Simulation summary

Task: estimate the DFT (PBEsol) result for the (110) surface of Ca3Zn2Ga in P4/mmm (10.2 Å film).
Answer: surface formation energy 0.73 J/m^2

Q: What does OFR2 give for B2 cobalt monosilicide?
A: The DOS near EF (about ±0.4 eV) is 0.612 states/eV per atom, the spin polarization near EF is -54.27 % and the highest spin moment of any atom is 0.670 μ_B.

Task: estimate the PET-OMAD-S (machine-learned potential) result for the (100) face of CaAuInGa in C2/m (10.4 Å thick layer).
Answer: surface formation energy 0.68 J/m^2

Q: What does DFT (PBEsol) give for SrMgPt2Sn in I-4m2?
A: The DOS near EF (about ±0.2 eV) is 0.443 states/eV per atom, the polycrystalline shear modulus in the Voigt-Reuss-Hill approximation is 27.41 GPa, the Hill-averaged Young's modulus is 74.75 GPa, the elastic constant C11 is 113.2 GPa, the elastic constant C12 is 68.29 GPa and the elastic constant C13 is 81.10 GPa.

Task: estimate the hybrid DFT (HSE06) result for the (11-20) face of corundum-type vanadium(III) oxide (4.8 Å thick layer).
Answer: highest spin moment of any atom 1.939 μ_B

Q: What does DFT (PBEsol) give for Ti at the Cr position in C11b Cr2Al in I4/mmm (substituted fraction x = 1/18)?
A: The DOS near EF (about ±0.4 eV) is 0.778 states/eV per atom.

Q: What does hybrid DFT (HSE06) give for the (100) face of Pb5Se2Te3 in I4/mmm (8.9 Å thick layer) (remark: doubtful: it includes the strain energy of another functional's geometry)?
A: The surface formation energy is 0.21 J/m^2.

Task: estimate the DFT (PBEsol) result for the (110) face of MnFe2Ga in Fm-3m (7.9 Å thick layer) (remark: not the ground state).
Answer: net magnetization 0.90 μ_B/atom

Task: estimate the DFT (PBEsol) result for the (110) face of ScZrRuIr in F-43m (6.8 Å thick layer).
Answer: surface formation energy 2.25 J/m^2

Task: estimate the PBEsol+SOC result for the (110) surface of AmP in Fm-3m (10.0 Å film).
Answer: DOS near EF (about ±0.2 eV) 1.818 states/eV per atom, highest spin moment of any atom 5.956 μ_B and largest single-atom μ_orb (magnitude) 1.191 μ_B

Task: estimate the DFT (PBEsol) result for perovskite-type cadmium metagermanate.
Answer: theoretical max. energy gap near EF 1.159 eV and theoretical gap between the highest occupied and lowest unoccupied levels 1.159 eV

Q: What does optB88-vdW give for Sn at the As position in RbK2Cu3As2 in R-3m (substituted fraction x = 1/8)?
A: The theoretical max. energy gap near EF is 0.737 eV and the theoretical gap between the highest occupied and lowest unoccupied levels is 0.000 eV.